Computed values

| compound | symmetry | theory | result |
|---|---|---|---|
| BaMnAsF | P4/nmm | r2SCAN | E_f -2.22 eV/atom |
| ErCuSe2 | P3m1, no. 156 | r2SCANh | optical dielectric constant 7.70; lowest zone-centre optical mode frequency 74 1/cm; highest Γ-point phonon frequency including LO–TO splitting 230 1/cm |